Calculated properties

At the DFT-HSE06 level, FePtCl6 [C2/c] shows a maximum absolute site-projected moment within Fe spheres of 3.61 Bohr magnetons.